Calculated properties

When monoclinic La2Cu2O5 [C2/m, No. 12] is calculated with r²SCAN+U, the energy above the ground-state hull is 33 meV per atom and the density is 6.35 g cm⁻³.
When orthorhombic Sc5Rh6Zn [Immm, No. 71] is calculated with r2SCAN, the wavelength of the reflectance dip is 420 nm and the reflectance R(λ_dip) is 33 %.
We ran r2SCAN on Hf4MnSb2 [I4/mcm] and found that its B_0 is 89 GPa.
When AlNSBr3 [P21/c] is calculated with r²SCAN+rVV10, the effective hole mass 3° away from the [101] direction is 1.7 m_0, the hole effective mass along the b axis is 4.0 m_0 and the effective hole mass 14° away from the [10−1] direction is 4.0 m_0.
We ran r2SCAN on rhombohedral CaYAsS [R3m, No. 160] and found that its energy above the ground-state hull is 86 meV per atom, its cohesion energy is 5.06 eV per atom and its density is 4.04 g cm⁻³.
We ran r2SCAN on tetragonal NiPt2Cu [P4/mmm, No. 123] and found that its closest Ni–Pt contact distance is 2.63 Å and its closest Pt–Cu contact distance is 2.63 Å.
We ran r2SCAN on hexagonal LaRh6P4 [P-6m2, No. 187] and found that its electron occupation of the 5d subshell per lanthanum atom is 2.3, its mean energy of the filled lanthanum 5d states measured from the Fermi level is -3.88 eV, its electron occupation of the 4f subshell per lanthanum atom is 0.3, its mean energy of the filled lanthanum 4f states measured from the Fermi level is -2.59 eV, its electron occupation of the 4d subshell per rhodium atom is 8.2 and its mean energy of the filled rhodium 4d states measured from the Fermi level is -3.35 eV.
We ran r2SCAN on tetragonal Ti3TcZn2 [P4/mmm, No. 123] and found that its imaginary dielectric function ε_2 (interband only) at 0.5 eV is 45, its imaginary dielectric function ε_2 (interband only) at 0.75 eV is 31, its imaginary dielectric function ε_2 (interband only) at 1 eV is 23, its imaginary dielectric function ε_2 (interband only) at 1.25 eV is 23, its imaginary dielectric function ε_2 (interband only) at 1.5 eV is 24 and its imaginary dielectric function ε_2 (interband only) at 2 eV is 24.
We ran r2SCAN on orthorhombic Cs2CO3 [Pnma, No. 62] and found that its mean Bader charge on cesium atoms is 0.88 e, its mean Bader charge on carbon atoms is 2.29 e and its mean Bader charge on oxygen atoms is -1.35 e.
When Ti4Nb3 [I4/mmm] is calculated with r2SCAN, the electron occupation of the 3d subshell per titanium atom is 2.8, the mean energy of the filled titanium 3d states measured from the Fermi level is -1.11 eV, the electron occupation of the 4d subshell per niobium atom is 4.5 and the mean energy of the filled niobium 4d states measured from the Fermi level is -1.60 eV.
We ran r2SCAN on cubic Nb3Co3N [Fd-3m, No. 227] and found that its V/N is 12.9 A^3/atom.
When orthorhombic AuSn2 [Pnnm, No. 58] is calculated with r2SCAN, the V_zz at the Sn nucleus is 9.93 ×10²¹ V/m² and the EFG asymmetry (Sn) is 0.80.
When MgCoRuO6 [P-31c] is calculated with r²SCAN+U (remark: metallic, and in good metals electrons carry most of the heat), the K/μ is 1.86, the v_l is 6.87 km s⁻¹, the shear sound velocity is 3.85 km s⁻¹, the mean sound speed is 4.28 km s⁻¹, the Debye temperature T_D is 589 K and the κ_L,min is 1.7 W/m-K.
We ran r²SCAN+rVV10 on monoclinic Sr2ZnBiSb [P21/m, No. 11] and found that its Bi quadrupolar coupling magnitude is 285 MHz, its maximum bismuth nuclear quadrupole resonance (NQR) frequency is 44.9 MHz, its V_zz at the Sb nucleus is 21.8 ×10²¹ V/m², its EFG asymmetry (Sb) is 0.51, its Sb quadrupolar coupling magnitude is 286 MHz and its maximum antimony nuclear quadrupole resonance (NQR) frequency is 82.0 MHz.
We ran r2SCAN on orthorhombic Y3Pd2Ga7 [Cmmm, No. 65] and found that its electron occupation of the 4d subshell per yttrium atom is 2.1, its mean energy of the filled yttrium 4d states measured from the Fermi level is -2.36 eV, its electron occupation of the 4d subshell per palladium atom is 9.2, its mean energy of the filled palladium 4d states measured from the Fermi level is -3.84 eV, its electron occupation of the 4s subshell per gallium atom is 1.1 and its mean energy of the filled gallium 4s states measured from the Fermi level is -6.51 eV.
When monoclinic Li8CdTl3 [Cm, No. 8] is calculated with r2SCAN, the optical dielectric constant (real part, 633 nm) is -7.5 and the ε″(633 nm) is 9.1.